Simulation summary

- intermetallic KIn2 (No. 74): r2SCAN formation energy -0.27 eV/atom
- ScMo2N (P4/nmm): r2SCAN formation energy -0.93 eV/atom
- barium gallium hafnium nitride (BaGaHfN3) (No. 63): r2SCAN formation energy -1.11 eV/atom
- TaNb (Cmmm): r2SCAN formation energy 0.00 eV/atom
- Tl3BS3 (No. 11): r²SCAN+rVV10 formation energy -0.51 eV/atom
- GaICl4 (No. 15): r²SCAN+D4 formation energy -0.96 eV/atom
- zincblende AlP (No. 216): r²SCAN+rVV10 formation energy -0.73 eV/atom [experiment: formation enthalpy -166.5 kJ/mol (single crystal, 298 K)]
- K2S2O7 (No. 15): r2SCAN formation energy -1.81 eV/atom [experiment: formation enthalpy -474.2 kcal/mol]
- CaSi2H4I2 (C2/m): r²SCAN+rVV10 formation energy -0.58 eV/atom
- SnPb2ClF5 (No. 8): r²SCAN+rVV10 formation energy -2.38 eV/atom
- intermetallic NaLi2Bi (No. 225): r2SCAN formation energy -0.60 eV/atom
- ordered Cs2TeSe1.5S0.5 (No. 1): r²SCAN+rVV10 formation energy -1.04 eV/atom